According to rev-vdW-DF2, an ordered monolayer of the thiol C12H10S (R-SH → RS* + ½ H2, R = biphenyl-4-yl) on bare Cu(111) (3.64 molecules per nm², 1 per cell) (remark: without the metal adatoms that real thiolates bind) has a mean number of bonds to the surface of 3 per molecule and a mean bond length from the molecule's S to the surface's Cu of 2.41 Å.
According to r2SCAN ΔSCF on r2SCAN+rVV10 geometries, an S atom (bonded to H and C, and to 2 Mo of the surface) of intact adsorbed HexSH on (110) surface of molybdenum with a 2×1 superstructure of oxygen in threefold hollows at half-monolayer coverage (adsorption density 0.89 nm⁻²) (remark: its lab check passed, but had no case like this; at best metastable, as a reacted form is lower) has a core-level S 2p3/2 binding energy (from the Fermi level, calibrated to one measured line) of 163.90 eV.
At the r2SCAN-D4/SMD//B3LYP-D4 with no outer waters level, [Co(H2O)6]²⁺ + C3H6NO2⁻ = [Co(C3H6NO2)(H2O)4]⁺ + 2 H2O (aqueous) (ligand, in any protonation state: L-alaninate) (remark: the same calculation in ωB97M-V/SMD missed its lab check; the method's mean absolute error on like measurements is 8.8 log units) shows a log10 of the binding constant at 25 °C of 13.9.
According to BEEF-vdW on rescaled rev-vdW-DF2 geometries, Sb in place of one Ti atom 1.0 Å below the Si-terminated C54-TiSi2(111) surface (axes a < b < c, Sb relaxes off the site) (remark: the same calculation in rev-vdW-DF2 missed its lab check on pure metals; the clean surface is partly reconstructed) has a substitution energy (Sb taken from gaseous SbH3 minus 3/2 H2, Ti returned to solid Ti) of 0.70 eV and a segregation energy (from the like site 4.7 Å deep, negative if this site is favored) of -3.12 eV.
According to RPBE ΔSCF on r2SCAN+rVV10 geometries, a Mo atom (bonded to 6 F, and to Ni of the surface) of intact adsorbed MoF6 on bare (110) face of NiAl (adsorption density 1.08 nm⁻²) (remark: its lab check passed, but had no case like this; partly dissociated, with a bond stretched by over 18%; its calibration, in a metal, may not carry over; about the mean of a spin-split line; less sure for a transition metal in a compound) has a core-level Mo 3d5/2 binding energy (from the Fermi level, calibrated to one measured line) of 229.87 eV.
At the r2SCAN level, interstitial O in amorphous InGaZnO4 (at a site where it rests at charge 0 as a peroxide ion, with O bonded to Ga at 1.94 Å, Ga at 2.32 Å, and O bonded to Ga at 1.89 Å, Zn at 2.27 Å, Zn at 2.36 Å) (remark: a learned potential made the glass; not checked against measurements, and a related check on crystals missed; the RPA puts such levels lower in energy; one site in one model) shows a transition level below conduction band (0/-2) of 0.94 eV.
According to RPBE, diffusion of the Si self-interstitial along the Σ3 (112)[1-10] symmetric tilt grain boundary in fluorite CoSi2 (remark: not checked against measurements; the defect's lowest form includes an antisite, and might come apart) has a migration barrier (along [1-10]) of 0.48 eV, a migration barrier (along [11-1]) of 1.45 eV, a migration barrier in the easiest direction minus the bulk's of -2.14 eV and a migration barrier in the easiest direction minus the bulk's, plus the segregation energy of -2.39 eV.
At the ωB97M-V//ωB97X-D3(BJ) level, the gas-phase dissociation c-C4H2F6⁻ (much stretched) → C4HF6⁻ (SMILES FC1(F)[CH]C(F)(F)C1(F)F) + H (parent molecule: 1,1,2,2,3,3-hexafluorocyclobutane) (remark: not checked against measurements; the ion is at best metastable) shows a dissociation energy at 0 K of 0.99 eV.
At the ωB97M-V//PBE0-D3(BJ) level, the gas-phase reaction [Ga(NMe2)]2 → 2 Ga(NMe2) (remark: not checked against measurements) shows a dissociation enthalpy at 298 K of 82.7 kJ/mol, a Gibbs energy of reaction at 298 K and 1 bar of 33 kJ/mol, a Gibbs energy of reaction at 500 K and 1 bar of -3 kJ/mol and a Gibbs energy of reaction at 700 K and 1 bar of -38 kJ/mol.
According to r2SCAN-D4//ωB97X-D3(BJ), the gas-phase dissociative ionization e⁻ + BEt3 → BEt2 + C2H5⁺ + 2 e⁻ (remark: not checked against measurements) has a thermochemical threshold energy at 0 K of 12.17 eV.
According to HISS, H interstitial in amorphous In-Ga-Zn-O (In:Ga:Zn = 5:1:6) (site-averaged) (remark: a learned potential made the glass; not checked against measurements) has a transition level below conduction band (+1/-1, counting only the hydride at -1) of -0.73 eV.
According to r2SCAN, an O vacancy with added N near the interface of orthorhombic Hf0.5Zr0.5O2(100) on amorphous SiO2 (0.7 Å beyond interface 1, inside orthorhombic Hf0.5Zr0.5O2) (remark: one site in one model; shallow levels aren't counted; includes a wider rearrangement of the stack; its depth differs with its charge) has a stable charge with the Fermi level at the VBM of orthorhombic Hf0.5Zr0.5O2 of 4 e and a stable charge with the Fermi level at the CBM of orthorhombic Hf0.5Zr0.5O2 of -1 e.
According to LDA, wurtzite AlN with 2.08% Be on the cation sublattice and 2.08% O on the anion sublattice (fully relaxed, single Al47BeN47O SQS) has a static permittivity perpendicular to c (at fixed strain) of 8.10 and a static permittivity along c (at fixed strain) of 9.52.
According to RPBE//r2SCAN+rVV10, the etch step (*Ge)2(*GeH)Ge(SH) + HF(g) + HF(g) → (*Ge)2(*GeH)GeF + HF(g) + H2S(g) (HF replacing SH, with a second HF as the proton's relay) on Ge(100)-(2×1) bearing one H and one SH per dimer, with the SH groups lined up along one side of the row (at a site where one Ge atom starts bonded to S at 2.26, Ge at 2.45, Ge at 2.46, Ge at 2.50 Å, 1.28 nm² cell) (remark: not checked against measurements) has a co-adsorption energy of both molecules before reaction (negative if bound) of -0.38 eV, a reaction energy (from the separated reactants to the separated products) of -0.04 eV, a reaction energy (from the separated reactants to the adsorbed products, before desorption) of 0.10 eV and a desorption energy of both gaseous products of -0.14 eV.
According to RPBE ΔSCF on r2SCAN+rVV10 geometries, a C atom (in C2H3O; bonded to 3 H and C) of reacted acetic acid (split into C2H3O (on Ta) and OH (on Ta)) on bare, distorted (100) surface of cubic TaN (adsorption density 0.65 nm⁻²) (remark: its lab check passed, but had no case like this; the thin slab distorts; the surface is metastable, as it has a lower form; the slab is probably too thin, so it may be 0.4 eV off; other products may be lower) has a core-level C 1s binding energy (from the Fermi level, calibrated to one measured line) of 285.00 eV.
According to PBEsol on r2SCAN+rVV10 geometries, a free-standing (001) film of 6 cation layers cut from tetragonal (P42/nmc) ZrO2 (indexed on a 3.6 × 3.6 × 5.2 Å cell, with 2 H2O taken up on each face per 26 Å² cell) (remark: not checked against measurements; the film left that phase as it relaxed, and what it became depends on the search; sensitive to the arrangement of H) has a magnitude of the difference between its faces' vacuum levels of 0.00 eV.
At the r2SCAN+rVV10 level, a single Rh adatom on one layer of pseudomorphic Rh on Ru(0001) (remark: not checked against measurements; the added element's arrangement is assumed) shows a hopping diffusion barrier in the easiest direction of 0.143 eV.
At the r2SCAN level, interstitial H in amorphous Ga-Zn oxide (Ga:Zn = 1:2) (charge -1, as a hydroxyl whose O is bonded to Zn at 2.00 Å, Zn at 2.03 Å, with the next O 2.06 Å from H) (remark: a learned potential made the glass; this method's wavenumbers just missed their lab check) shows a harmonic O-H stretch wavenumber of 3574 cm-1, a O-H bond length of 0.974 Å and a Bader charge of H of 0.59 e.
At the r2SCAN+rVV10 level, GaMe3 adsorbed on Si0.5Ge0.5(100)-(2×1), with one Cl on each dimer atom (intact molecule, surface coverage 0.82 nm^-2) (remark: one random arrangement of the alloy; at best metastable, as a reacted form is lower in r2SCAN+rVV10) shows a deformation energy of the surface of 0.01 eV, a deformation energy of the adsorbate of 0.01 eV, an interaction energy of the deformed adsorbate and surface of -0.41 eV and a nonlocal dispersion term of the adsorption energy of -0.24 eV.
At the r2SCAN level, N_O in amorphous In-Zn oxide (In:Zn = 1:2) (charge +1, as N bonded to an O, with O bonded to Zn at 2.08 Å, Zn at 2.10 Å, In at 2.14 Å, and N bonded to Zn at 1.98 Å, Zn at 2.06 Å, In at 2.23 Å, In at 2.43 Å) (remark: a learned potential made the glass) shows a O-N bond length of 1.547 Å, a highest harmonic wavenumber of the defect's atoms, with the host held of 756 cm-1, a Bader charge of that O of -0.90 e and a Bader charge of that N of -0.94 e.
At the r2SCAN+rVV10 level, wurtzite AlN with Li on 4.17% of the cation sites and Ta on 4.17% of the cation sites (stress-free, one quasi-random Al44Li2Ta2N48 cell) shows a static permittivity perpendicular to c (at fixed strain) of 8.20 and a static permittivity along c (at fixed strain) of 10.29.
At the rev-vdW-DF2 level, AlCl adsorbed on the Al/Ir termination of IrAl(110) shows a shortest bond from adsorbate Al to surface Ir of 2.45 Å, a shortest bond from adsorbate Al to surface Al of 2.89 Å and a Al-Cl bond length within the adsorbate of 2.10 Å.
At the scalar-relativistic ωB97M-V level, an isolated pair of neutral Nb and Pd atoms (lowest electronic state found, relative to the separate atoms) (remark: not checked against measurements) shows an interaction energy (0.7 Å apart) of 922.1 eV, an interaction energy (0.8 Å apart) of 541.6 eV, an interaction energy (0.9 Å apart) of 318.8 eV, an interaction energy (1 Å apart) of 191.7 eV, an interaction energy (1.1 Å apart) of 117.4 eV and an interaction energy (1.2 Å apart) of 72.18 eV.
At the detailed balance with unit sticking on optB88-vdW//rev-vdW-DF2 level, C6H6* on Si-terminated Mo3Si(110) (remark: the same calculation in rev-vdW-DF2 missed its lab check on binding energies) shows a log10 of the desorption rate constant in s⁻¹ (200 °C) of 9.2, a log10 of the desorption rate constant in s⁻¹ (300 °C) of 10.2 and a log10 of the desorption rate constant in s⁻¹ (400 °C) of 10.8.